* Ni3CoSi8 (C2/m), +3.6% [010]/[100] shear strain: MACE-MPA-0 (machine-learned potential) strain energy per atom 2.552 meV per atom, shearing stress 1.706 GPa